We ran r2SCAN-D4//ωB97X-D3(BJ) on gaseous Ni(PMe3) (name: (trimethylphosphine)nickel) (remark: not checked against measurements) and found that its VDE (anion optimizes to a loose complex of fragments) is 1.21 eV. We ran B2GP-PLYP-D3(BJ)//ωB97X-D3(BJ) on gaseous MoCpH (name: (cyclopentadienyl)hydridomolybdenum) (remark: not checked against measurements) and found that its E(neutral) − E(anion) at the anion's equilibrium geometry is 1.08 eV. When gaseous ZrF4(NHMe2) (name: (dimethylamine)tetrafluorozirconium) is calculated with PBE0-D3(BJ)//ωB97X-D3(BJ) (remark: not checked against measurements; the ion is at best metastable), the E(neutral) − E(anion) at the anion's equilibrium geometry is 1.00 eV. When gaseous TeCl(NEtMe) (name: chloro(ethylmethylamido)tellurium) is calculated with ωB97M-V//ωB97X-D3(BJ) (remark: not checked against measurements; spin-contaminated), the E(neutral) − E(anion) at the anion's equilibrium geometry is 3.04 eV. When gaseous FeBr(CO)2 (name: bromodicarbonyliron) is calculated with r2SCAN-D4//ωB97X-D3(BJ) (remark: not checked against measurements), the E(neutral) − E(anion) at the anion's equilibrium geometry is 2.88 eV. When gaseous SiH2F2 (name: difluorosilane) is calculated with ωB97M-V//ωB97X-D3(BJ) (remark: not checked against measurements; the ion is at best metastable), the E(neutral) − E(anion) at the anion's equilibrium geometry is 1.46 eV. When gaseous HfF4(NH3) (name: amminetetrafluorohafnium) is calculated with ωB97M-V//ωB97X-D3(BJ) (remark: not checked against measurements; the ion is at best metastable), the VDE (anion optimizes to a loose complex of fragments) is 2.34 eV. We ran B2GP-PLYP-D3(BJ)//ωB97X-D3(BJ) on gaseous CrOF2 (name: difluorooxochromium) (remark: not checked against measurements; the double hybrid and the other functionals disagree) and found that its E(neutral) − E(anion) at the anion's equilibrium geometry is 3.63 eV. We ran PBE0-D3(BJ)//ωB97X-D3(BJ) on gaseous RuOCl2 (name: dichlorooxoruthenium) (remark: not checked against measurements) and found that its E(neutral) − E(anion) at the anion's equilibrium geometry is 3.15 eV. When gaseous Fe(CO)3(SMe2) (name: tricarbonyl(dimethyl sulfide)iron) is calculated with B2GP-PLYP-D3(BJ)//ωB97X-D3(BJ) (remark: not checked against measurements; spin-contaminated), the E(neutral) − E(anion) at the anion's equilibrium geometry is 1.32 eV. We ran ωB97M-V//ωB97X-D3(BJ) on gaseous CoH2Cl (name: chlorodihydridocobalt) (remark: not checked against measurements; spin-contaminated) and found that its E(neutral) − E(anion) at the anion's equilibrium geometry is 3.59 eV. When gaseous Co(CO)(NO)(OH2) (name: aqua(carbonyl)(nitrosyl)cobalt) is calculated with PBE0-D3(BJ)//ωB97X-D3(BJ) (remark: not checked against measurements; not a one-electron transition, so may not be a spectrum's first strong band), the VDE (anion optimizes to a loose complex of fragments) is 2.42 eV. When gaseous LuI (name: lutetium monoiodide) is calculated with r2SCAN-D4//ωB97X-D3(BJ) (remark: not checked against measurements; includes a large, rough spin-orbit shift; more diffuse functions might bind the anion more; probably a little low, as the bonds to iodine come out too short), the E(neutral) − E(anion) at the anion's equilibrium geometry is 0.68 eV. We ran ωB97M-V//ωB97X-D3(BJ) on gaseous MoCl3(PMe3) (name: trichloro(trimethylphosphine)molybdenum) (remark: not checked against measurements) and found that its E(neutral) − E(anion) at the anion's equilibrium geometry is 3.01 eV. When gaseous OsCp (name: (cyclopentadienyl)osmium) is calculated with r2SCAN-D4//ωB97X-D3(BJ) (remark: not checked against measurements; a ground state's spin is unsure), the E(neutral) − E(anion) at the anion's equilibrium geometry is 0.85 eV. We ran B2GP-PLYP-D3(BJ)//ωB97X-D3(BJ) on gaseous CoFCl2 (name: dichlorofluorocobalt) (remark: not checked against measurements; not a one-electron transition, so may not be a spectrum's first strong band) and found that its E(neutral) − E(anion) at the anion's equilibrium geometry is 4.93 eV. We ran CCSD(T)//ωB97X-D3(BJ) on gaseous MoOCl(NMe2) (name: chloro(dimethylamido)oxomolybdenum) (remark: not checked against measurements) and found that its E(neutral) − E(anion) at the anion's equilibrium geometry is 1.52 eV. When gaseous RuHF3 (name: trifluorohydridoruthenium) is calculated with PBE0-D3(BJ)//ωB97X-D3(BJ) (remark: not checked against measurements), the E(neutral) − E(anion) at the anion's equilibrium geometry is 3.91 eV. We ran B2GP-PLYP-D3(BJ)//ωB97X-D3(BJ) on gaseous RuOI2 (name: diiodooxoruthenium) (remark: not checked against measurements; probably a little low, as the bonds to iodine come out too short) and found that its E(neutral) − E(anion) at the anion's equilibrium geometry is 3.02 eV. We ran CCSD(T)//ωB97X-D3(BJ) on gaseous RuH2Cl (name: chlorodihydridoruthenium) (remark: not checked against measurements) and found that its E(neutral) − E(anion) at the anion's equilibrium geometry is 2.48 eV. When gaseous Zr(NEt2) (name: (diethylamido)zirconium) is calculated with B2GP-PLYP-D3(BJ)//ωB97X-D3(BJ) (remark: not checked against measurements; spin-contaminated; an electronic state is unsure), the E(neutral) − E(anion) at the anion's equilibrium geometry is 0.43 eV. We ran ωB97M-V//ωB97X-D3(BJ) on gaseous CoCl(CO) (name: carbonylchlorocobalt) (remark: not checked against measurements; spin-contaminated) and found that its E(neutral) − E(anion) at the anion's equilibrium geometry is 1.89 eV. When gaseous Mn(CO)3 (name: tricarbonylmanganese) is calculated with PBE0-D3(BJ)//ωB97X-D3(BJ) (remark: not checked against measurements; the double hybrid and the other functionals disagree; a ground state's spin is unsure), the E(neutral) − E(anion) at the anion's equilibrium geometry is 1.72 eV. We ran B2GP-PLYP-D3(BJ)//ωB97X-D3(BJ) on gaseous FeOBr2 (name: dibromooxoiron) (remark: not checked against measurements) and found that its E(neutral) − E(anion) at the anion's equilibrium geometry is 4.61 eV.